DFT results

According to transition-state theory on ωB97M-V//r2SCAN+rVV10, the reaction [C8H17O3P]H* + MoO2Cl2 → [C8H17O3P]MoO2Cl* + HCl at a full inhibitor layer of octylphosphonic acid (bound by OctPO3H2 + OH* → PC8H18O3* + H2O; 4.1 per nm²) on amorphous SiO2 with 4.1×10¹⁴ OH/cm² (1.45 nm² periodic slab, gas held at 10 Pa) (remark: not checked against measurements; a chelated product may be lower; one patch of a glass that a learned potential made; the separated products may be too high; the slab has a lower form; with estimated vibrations) has an Arrhenius activation energy for desorption of the gaseous product at 400 °C of 0.65 eV and a log10 k_des (k_des in s⁻¹) for the gaseous product at 400 °C of 11.1. At the transition-state theory on rev-vdW-DF2//r2SCAN+rVV10 level, the reaction [C6H5N]H* + Ru(EtCp)2 → [C6H5N]Ru(EtCp)* + EtCpH (Ru(EtCp)2 = bis(ethylcyclopentadienyl)ruthenium) at a full inhibitor layer of aniline (bound by aniline → C6H6N* + H*; 1.7 per nm²) on bare amorphous HfO2 (1.19 nm² cell, gas at 10 Pa) (remark: not checked against measurements; crowded by its periodic images; one patch of a glass that a learned potential made; with estimated vibrations) shows a log10 of the net rate per site in s⁻¹ at 150 °C, ignoring competing reactions of -29.4, a log10 of the net rate per site in s⁻¹ at 250 °C, ignoring competing reactions of -23.9 and a log10 of the net rate per site in s⁻¹ at 350 °C, ignoring competing reactions of -20.1.